Computed values

At the DFT (PBE) level, antimony (Sb) (Fm-3m) shows a density of states within about 0.2 eV of the Fermi energy of 0.718 states/eV per atom and a mean Fermi velocity ⟨v_F⟩ of 13.44 10⁵ m/s. At the PW91 level, K4CuCrS4 (I222) ((001) plane strained biaxially by -1%) shows a density of states within about 0.2 eV of the Fermi energy of 0.475 states/eV per atom, a spin polarisation of the electronic states near the Fermi level of 100 % and a largest local magnetic moment (spin contribution) of 2.720 μ_B. At the DFT (PBEsol) level, niobium subcarbide (Nb2C) (P-3m1) shows a density of states within about 0.2 eV of the Fermi energy of 0.477 states/eV per atom, a mean Fermi velocity ⟨v_F⟩ of 2.899 10⁵ m/s, a free-carrier plasma energy in the c direction of 3.297 eV, a ρ × λ (directional average) of 18.71 10⁻¹⁶ Ω m², a product of resistivity and electron mean free path in the ab plane of 18.76 10⁻¹⁶ Ω m² and a c-axis resistivity scaling figure of merit (ρ_0λ) of 18.61 10⁻¹⁶ Ω m². At the r2SCAN+D3(BJ) level, copper peroxide (CuO2) (Cmcm) (external pressure of 10 GPa) shows a density of states within about 0.2 eV of the Fermi energy of 0.775 states/eV per atom.